DFT results

* zincblende SiGe, hydrogen interstitial migration, an ordered alloy, path: the lowest for long-range travel, charge +1: r2SCAN (remark: not checked against measurements) lowest principal value of the saddle's elastic dipole less the ground state's orientation average (positive if it expands the crystal) -3.8 eV, middle principal value of the saddle's elastic dipole less the ground state's orientation average (positive if it expands the crystal) -3.4 eV, highest principal value of the saddle's elastic dipole less the ground state's orientation average (positive if it expands the crystal) -1.6 eV
* Si, potassium interstitial migration, path: the lowest for long-range travel, charge +1: PBEsol (remark: the same calculation in r2SCAN missed its lab check) lowest principal value of the saddle's elastic dipole less the ground state's orientation average (positive if it expands the crystal) -12.0 eV, middle principal value of the saddle's elastic dipole less the ground state's orientation average (positive if it expands the crystal) 7.2 eV, highest principal value of the saddle's elastic dipole less the ground state's orientation average (positive if it expands the crystal) 7.2 eV
* Ta (Im-3m), Si migration by the vacancy mechanism, path: the lowest for long-range travel, on Ta's site, paired with a vacancy of Ta: r2SCAN (remark: a rival form or path lies close; the same calculation in PBEsol missed its lab check) lowest principal value of the saddle's elastic dipole less the ground state's orientation average (positive if it expands the crystal) -3.3 eV, middle principal value of the saddle's elastic dipole less the ground state's orientation average (positive if it expands the crystal) 2.1 eV, highest principal value of the saddle's elastic dipole less the ground state's orientation average (positive if it expands the crystal) 2.9 eV
* CaF2-type NiSi2, vacancy-mediated arsenic diffusion on the silicon sublattice, path: the lowest for long-range travel: r2SCAN (remark: not checked against measurements) lowest principal value of the saddle's elastic dipole less the ground state's orientation average (positive if it expands the crystal) 1.1 eV, middle principal value of the saddle's elastic dipole less the ground state's orientation average (positive if it expands the crystal) 2.7 eV, highest principal value of the saddle's elastic dipole less the ground state's orientation average (positive if it expands the crystal) 5.5 eV
* GaAs, vacancy-mediated zirconium diffusion on the gallium sublattice, path: the lowest for long-range travel, charge -2: PBEsol (remark: a rival form or path lies close; the same calculation in r2SCAN missed its lab check) lowest principal value of the saddle's elastic dipole less the ground state's orientation average (positive if it expands the crystal) -0.7 eV, middle principal value of the saddle's elastic dipole less the ground state's orientation average (positive if it expands the crystal) 3.3 eV, highest principal value of the saddle's elastic dipole less the ground state's orientation average (positive if it expands the crystal) 7.6 eV
* Ge, chromium interstitial migration, path: the lowest for long-range travel, charge +1: PBEsol (remark: the same calculation in r2SCAN missed its lab check) lowest principal value of the saddle's elastic dipole less the ground state's orientation average (positive if it expands the crystal) 2.3 eV, middle principal value of the saddle's elastic dipole less the ground state's orientation average (positive if it expands the crystal) 2.9 eV, highest principal value of the saddle's elastic dipole less the ground state's orientation average (positive if it expands the crystal) 2.9 eV
* monoclinic HfZrO4 (Pc, No. 7), germanium interstitial migration, an ordered alloy, path: the lowest for long-range travel along one line, charge +4: r2SCAN (remark: a rival form or path lies close; not checked against measurements) lowest principal value of the saddle's elastic dipole less the ground state's orientation average (positive if it expands the crystal) -15.1 eV, middle principal value of the saddle's elastic dipole less the ground state's orientation average (positive if it expands the crystal) -7.0 eV, highest principal value of the saddle's elastic dipole less the ground state's orientation average (positive if it expands the crystal) 8.6 eV
* α-Ti (P63/mmc, No. 194), hydrogen interstitial migration, path: the lowest for long-range travel: PBEsol (remark: a rival form or path lies close; this method missed its lab check) lowest principal value of the saddle's elastic dipole less the ground state's orientation average (positive if it expands the crystal) -0.4 eV, middle principal value of the saddle's elastic dipole less the ground state's orientation average (positive if it expands the crystal) 1.5 eV, highest principal value of the saddle's elastic dipole less the ground state's orientation average (positive if it expands the crystal) 3.1 eV
* Mo, vacancy-mediated aluminum diffusion on the molybdenum sublattice, path: the lowest for long-range travel: PBEsol (remark: a rival form or path lies close; this method missed its lab check) lowest principal value of the saddle's elastic dipole less the ground state's orientation average (positive if it expands the crystal) -5.0 eV, middle principal value of the saddle's elastic dipole less the ground state's orientation average (positive if it expands the crystal) 0.4 eV, highest principal value of the saddle's elastic dipole less the ground state's orientation average (positive if it expands the crystal) 2.5 eV
* rutile GeO2 (P42/mnm), H migration by the interstitial mechanism, path: the lowest for long-range travel along one line, charge +1: PBEsol (remark: not checked against measurements) lowest principal value of the saddle's elastic dipole less the ground state's orientation average (positive if it expands the crystal) -3.3 eV, middle principal value of the saddle's elastic dipole less the ground state's orientation average (positive if it expands the crystal) -0.5 eV, highest principal value of the saddle's elastic dipole less the ground state's orientation average (positive if it expands the crystal) 2.7 eV
* low quartz (SiO2), iron interstitial migration, path: the lowest for long-range travel along one line, charge +2: r2SCAN (remark: the supercell may bias an open shell's anisotropy; not checked against measurements) lowest principal value of the saddle's elastic dipole less the ground state's orientation average (positive if it expands the crystal) -2.2 eV, middle principal value of the saddle's elastic dipole less the ground state's orientation average (positive if it expands the crystal) 0.9 eV, highest principal value of the saddle's elastic dipole less the ground state's orientation average (positive if it expands the crystal) 1.9 eV
* wurtzite ZnO (P63mc), Mg migration by the interstitial mechanism, path: the lowest for long-range travel within one plane, charge +2: r2SCAN (remark: a rival form or path lies close; not checked against measurements) lowest principal value of the saddle's elastic dipole less the ground state's orientation average (positive if it expands the crystal) 0.1 eV, middle principal value of the saddle's elastic dipole less the ground state's orientation average (positive if it expands the crystal) 2.2 eV, highest principal value of the saddle's elastic dipole less the ground state's orientation average (positive if it expands the crystal) 3.3 eV
* rutile SnO2 (P42/mnm), F migration by the interstitial mechanism, path: the lowest for long-range travel along one line, charge +1: HSE06 (remark: a rival form or path lies close; not checked against measurements) lowest principal value of the saddle's elastic dipole less the ground state's orientation average (positive if it expands the crystal) -7.8 eV, middle principal value of the saddle's elastic dipole less the ground state's orientation average (positive if it expands the crystal) -0.3 eV, highest principal value of the saddle's elastic dipole less the ground state's orientation average (positive if it expands the crystal) 9.6 eV
* ferroelectric orthorhombic HfO2, arsenic interstitial migration, path: the lowest for long-range travel along one line, charge -1: PBEsol (remark: a rival form or path lies close; not checked against measurements) lowest principal value of the saddle's elastic dipole less the ground state's orientation average (positive if it expands the crystal) -18.0 eV, middle principal value of the saddle's elastic dipole less the ground state's orientation average (positive if it expands the crystal) -3.5 eV, highest principal value of the saddle's elastic dipole less the ground state's orientation average (positive if it expands the crystal) 7.0 eV
* GaN, nickel interstitial migration, path: the lowest for long-range travel within one plane, charge +2: HSE06 (remark: a rival form or path lies close; the supercell may bias an open shell's anisotropy; not checked against measurements) lowest principal value of the saddle's elastic dipole less the ground state's orientation average (positive if it expands the crystal) 4.8 eV, middle principal value of the saddle's elastic dipole less the ground state's orientation average (positive if it expands the crystal) 6.6 eV, highest principal value of the saddle's elastic dipole less the ground state's orientation average (positive if it expands the crystal) 17.0 eV
* hcp Ru (P63/mmc), Mo migration by the vacancy mechanism, path: the lowest for long-range travel, on Ru's site, paired with a vacancy of Ru: PBEsol (remark: a rival form or path lies close; this method missed its lab check) lowest principal value of the saddle's elastic dipole less the ground state's orientation average (positive if it expands the crystal) 0.7 eV, middle principal value of the saddle's elastic dipole less the ground state's orientation average (positive if it expands the crystal) 6.9 eV, highest principal value of the saddle's elastic dipole less the ground state's orientation average (positive if it expands the crystal) 10.5 eV